First-principles data

Calculations on the Al–N complex (AlGe–NO) in α-quartz germanium oxide [P3_121, No. 152] (charge +1, C1 symmetry, local vibrational mode: the 4th highest of 5 found about its light atoms, in a phonon gap) with r2SCAN (remark: its lab check passed, but had no case like this) yield a wave number within the harmonic approximation of 370 1/cm, a ν̃_harm (¹⁴N → ¹⁵N at the defect's N) of 366 1/cm and an ω_harm (¹⁶O→¹⁸O, one O at 1.34 Å from defect N) of 368 1/cm.

With CCSD(T)//ωB97X-D3(BJ), we obtain for the abstraction Ga(CH3)3(g) + F(g) → Ga(CH2)(CH3)2(g) + HF(g) (remark: the same calculation in ωB97M-V missed its lab check on activation energies; its basis overbinds saddles with such heavy atoms, so the barrier is probably too low) an activation enthalpy ΔH‡ at 298 K for the doublet pathway from isolated reactants of -152.3 kJ mol⁻¹.